Simulation summary

BeBr<sub>2</sub> (beryllium bromide) (space group Ibam, orthorhombic), neutral F interstitial (F<sub>i</sub>), 30-atom cell
functional: r²SCAN
total spin moment m<sub>s</sub> of the cell: 1 μB
largest single-site spin moment (m<sub>max</sub>): 0.139 μB

ordered In<sub>0.25</sub>Ga<sub>0.25</sub>Al<sub>0.5</sub>P (space group P3m1, trigonal), neutral Li interstitial (Li<sub>i</sub>), 32-atom cell
functional: PBEsol
remark: doubtful
total spin moment m<sub>s</sub> of the cell: 0.473 μB
largest single-site spin moment (m<sub>max</sub>): 0.014 μB